With r2SCAN+rVV10, we obtain for the band of the Ge-H stretch of GeH bonded to Ge and two Si (2 modes per cell) at the reacting site before the step BH3(g) + H* → BH2* + H2(g) (at a surface Ge atom next to Ge) on (2×1) phase of H-covered Si(001) (2.4 nm² cell) an ω_harm (lowest mode of the band) of 2071 cm⁻¹, a harmonic wavenumber of the highest mode in the band of 2077 cm⁻¹, a vibrational wavenumber (harmonic, probing field normal to the surface) of 2077 cm⁻¹ and a harmonic IR band position for light polarized parallel to the surface of 2071 cm⁻¹.